DFT results

compound	system	functional	remark	vertical optical transition energy for electron ionization at q = -2 [eV]
baddeleyite-type HfO2	Sc_Hf–H_i pair, net spin 1 μB at charge -1 and 0 μB at charge -2	HISS	one charge is never the lowest (negative U); the pair isn't bound at some charges; such values missed their lab check	4.94